First-principles data

CdIn<sub>2</sub>O<sub>4</sub> (I4<sub>1</sub>/amd), W<sub>Cd</sub> center, 1 in 4; r2SCAN+D3(BJ)-ATM; substitutional energy: 3.06 eV
Hf6PtAl2 (P-62m), Zn substituting for Al, 1 in 6; r²SCAN; substitutional energy: 0.86 eV
K2BaPtO4 (I-4m2), Bi substituting for Pt, 1 in 4; LAK (remark: doubtful: it includes the strain energy of another functional's geometry); substitutional energy: 0.38 eV
Sc<sub>4</sub>ZrAg<sub>3</sub> (P4/mmm), Pt<sub>Ag</sub> center (14-fold site), 1 in 12; MACE-MPA-0 (machine-learned potential); substitutional energy: -2.10 eV
RhAgF<sub>6</sub> (R-3), Bi<sub>Ag</sub> center, 1 in 4; r²SCAN; substitutional energy: -4.81 eV
Ti4IrCo (P4/mmm), W substituting for Ti (next to 4 Co, 1 Ir and 9 Ti), 1 in 16; GGA-PBEsol; substitutional energy: 0.57 eV
Ti<sub>2</sub>Rh (I4/mmm), Au<sub>Ti</sub> center, 1 in 18; MACE-MPA-0 (machine-learned potential); substitutional energy: 0.54 eV
Hf<sub>2</sub>Ta<sub>2</sub>WC<sub>5</sub> (R-3m), Cr<sub>W</sub> center, 1 in 4; r²SCAN (remark: doubtful); substitutional energy: -0.49 eV
InBi (P4/nmm), Sn<sub>Bi</sub> center, 1 in 16; OFR2 (remark: doubtful: it includes the strain energy of another functional's geometry); substitutional energy: 0.41 eV
pyrite-type RuO<sub>2</sub>, Rh<sub>Ru</sub> center, 1 in 8; BLYP (remark: doubtful: it includes the strain energy of another functional's geometry); substitutional energy: 0.53 eV
Ge<sub>3</sub>Bi<sub>2</sub>Te<sub>6</sub> (Cm), Se<sub>Te</sub> center (site 4 of 6), 1 in 18; rVV10; substitutional energy: -0.34 eV
AuF<sub>2</sub> (Cmce), Zn<sub>Au</sub> center, 1 in 8; r2SCAN+D3(BJ) (remark: doubtful: the cells may differ in a second way, such as a distortion that only some of them made, so their differences needn't come from the stated change); substitutional energy: -4.08 eV